First-principles data

| Crystal | Symmetry | System | Theory | Remark | Result |
|---|---|---|---|---|---|
| SnPtU | P-62m | - | BLYP+SOC | - | N(E) within ~0.2 eV of E<sub>F</sub> 1.885 states/eV per atom; max. atomic spin moment m<sub>s</sub> 2.021 Bohr magnetons; magnitude of the largest atomic orbital magnetic moment 2.316 Bohr magnetons |
| RhMg<sub>2</sub>Ca<sub>8</sub> | - | (001)-cut slab, ~13 Å thick, indexed on the ordered crystal's axes | HSE06 | - | N(E) within ~0.2 eV of E<sub>F</sub> 0.752 states/eV per atom |
| NbLi<sub>2</sub>F<sub>6</sub> | P-31m | - | r²SCAN+rVV10 | - | N(E) within ~0.2 eV of E<sub>F</sub> 1.480 states/eV per atom |
| Ti6BP2 | P-62m | (10-10) surface, 11.3 Å film | BLYP | - | N(E) within ~0.2 eV of E<sub>F</sub> 1.059 states/eV per atom |
| Au<sub>8</sub>Pd<sub>2</sub>Y (100) | C2/m | 21.6 Å thick film | r2SCAN | - | N(E) within ~0.2 eV of E<sub>F</sub> 0.361 states/eV per atom |
| OsAcRb<sub>2</sub>O<sub>6</sub> (110) | Fm-3m | 6.1 Å thick film | PBEsol | - | N(E) within ~0.2 eV of E<sub>F</sub> 0.457 states/eV per atom |
| AlIrTh (10-10) | P-62m | 12.3 Å thick film | PBEsol | - | N(E) within ~0.2 eV of E<sub>F</sub> 0.729 states/eV per atom |
| AlIn<sub>2</sub>F<sub>6</sub> | C2/m | - | r²SCAN+D4 | - | N(E) within ~0.2 eV of E<sub>F</sub> 0.051 states/eV per atom |
| HgP<sub>2</sub> (11-20) | P6<sub>3</sub>/mmc | 9.9 Å thick film | PBEsol | doubtful | N(E) within ~0.2 eV of E<sub>F</sub> 0.271 states/eV per atom |
| Mo<sub>7</sub>Ta (10-10) | R-3m | 5.1 Å thick film | HSE12s | - | N(E) within ~0.2 eV of E<sub>F</sub> 0.722 states/eV per atom |
| CoNiSi | Pnma | (110) surface, 4.4 Å film | vdW-DF-cx | - | N(E) within ~0.2 eV of E<sub>F</sub> 1.058 states/eV per atom; DOS spin polarization near E<sub>F</sub> -39.11 %; max. atomic spin moment m<sub>s</sub> 1.143 Bohr magnetons |
| FeNb<sub>8</sub> (001) | Fmmm | 20.5 Å thick film | N12 | - | N(E) within ~0.2 eV of E<sub>F</sub> 1.068 states/eV per atom |
| Fe2Pt3 | Fdd2 | - | r2SCAN | - | N(E) within ~0.2 eV of E<sub>F</sub> 0.634 states/eV per atom; DOS spin polarization near E<sub>F</sub> -49.41 %; max. atomic spin moment m<sub>s</sub> 3.288 Bohr magnetons |
| CoRhSrSi<sub>2</sub> (100) | I-4m2 | 8.0 Å thick film | LDA (VWN) | - | N(E) within ~0.2 eV of E<sub>F</sub> 0.537 states/eV per atom |
| MgYAu2 | P63/mmc | (10-10) surface, 12.0 Å film | SOGGA | doubtful | N(E) within ~0.2 eV of E<sub>F</sub> 0.576 states/eV per atom |
| NbScB<sub>3</sub> (001) | Cmcm | 7.8 Å thick film | r²SCAN+D3(BJ) | - | N(E) within ~0.2 eV of E<sub>F</sub> 0.434 states/eV per atom |
| PdYBC | - | (100)-cut slab, ca. 9 Å thick, in the ordered crystal's own setting, outermost Pd sites occupied by Rh | r2SCAN | - | N(E) within ~0.2 eV of E<sub>F</sub> 0.275 states/eV per atom |
| Ru4Rh3 | P63/m | (0001) surface, 4.3 Å film | r2SCAN | - | N(E) within ~0.2 eV of E<sub>F</sub> 1.341 states/eV per atom |
| MoTi (100) | Pmmn | 8.9 Å thick film | HISS | - | N(E) within ~0.2 eV of E<sub>F</sub> 0.784 states/eV per atom |
| Zn<sub>2</sub>SnCdTe<sub>4</sub> (100) | C2/m | 13.7 Å thick film | r2SCAN | - | N(E) within ~0.2 eV of E<sub>F</sub> 0.148 states/eV per atom |
| BaSc4Al5 | P4/mmm | - | rev-vdW-DF2 | - | N(E) within ~0.2 eV of E<sub>F</sub> 0.563 states/eV per atom |
| Rh<sub>2</sub>MgCa<sub>2</sub> | P4/mbm | - | r2SCAN | - | N(E) within ~0.2 eV of E<sub>F</sub> 0.329 states/eV per atom |
| ScRhCu2 | I4/mmm | (100) surface, 5.5 Å film | PBEsol | - | N(E) within ~0.2 eV of E<sub>F</sub> 0.712 states/eV per atom |
| AlY<sub>2</sub> (010) | Pnma | 10.1 Å thick film | r2SCAN | - | N(E) within ~0.2 eV of E<sub>F</sub> 0.997 states/eV per atom |
| Rh5CuAl4 | P4/mmm | - | HISS | - | N(E) within ~0.2 eV of E<sub>F</sub> 0.181 states/eV per atom |
| Pd<sub>12</sub>Mo (001) | Im-3 | 11.0 Å thick film | PBEsol | - | N(E) within ~0.2 eV of E<sub>F</sub> 1.152 states/eV per atom |
| Co<sub>2</sub>CaAs<sub>2</sub> (100) | P4/nmm | 4.0 Å thick film | r2SCAN | - | N(E) within ~0.2 eV of E<sub>F</sub> 0.605 states/eV per atom; DOS spin polarization near E<sub>F</sub> -39.87 %; max. atomic spin moment m<sub>s</sub> 1.608 Bohr magnetons |
| YScInAl | F-43m | (110) surface, 10.0 Å film | HSE06 | - | N(E) within ~0.2 eV of E<sub>F</sub> 0.408 states/eV per atom |
| Cu2FeAlO4 | P-3m1 | (10-10) surface, 4.9 Å film | PBEsol | doubtful: the run may have ended in a false, metastable or unconverged electronic or spin state | N(E) within ~0.2 eV of E<sub>F</sub> 0.227 states/eV per atom; DOS spin polarization near E<sub>F</sub> -98.51 %; max. atomic spin moment m<sub>s</sub> 2.487 Bohr magnetons |
| Zn<sub>2</sub>PdLaSi (100) | Imm2 | 8.5 Å thick film | MGGAC | - | N(E) within ~0.2 eV of E<sub>F</sub> 0.427 states/eV per atom |
| Sn<sub>2</sub>V | - | (0001)-cut slab, approximately 7 Å thick, with Ge on the outermost Sn sites | HSE12s | doubtful: the run may have ended in a false, metastable or unconverged electronic or spin state | N(E) within ~0.2 eV of E<sub>F</sub> 0.389 states/eV per atom; DOS spin polarization near E<sub>F</sub> -11.59 %; max. atomic spin moment m<sub>s</sub> 2.624 Bohr magnetons |
| Ga<sub>2</sub>CoTi (001) | Cmcm | 6.2 Å thick film | PBEsol | - | N(E) within ~0.2 eV of E<sub>F</sub> 0.735 states/eV per atom |